{"formula": "Ru(CH3C(O)CC(CH3)O)(acac)2 adsorbed on Al-terminated RuAl(100)", "case": "acac: acetylacetonate", "xc": "rev-vdW-DF2", "remark": "close to its periodic image, so may depend on the cell's size", "shortest Ru-Al distance (adsorbate Ru, surface Al) [Å]": 2.73, "shortest O-Al distance (adsorbate O, surface Al) [Å]": 1.80, "shortest C-Al distance (adsorbate C, surface Al) [Å]": 2.10, "maximum C–C bond distance in the adsorbate [Å]": 1.53, "longest Ru-O bond length in the adsorbate [Å]": 2.15, "longest C-O bond length in the adsorbate [Å]": 1.48}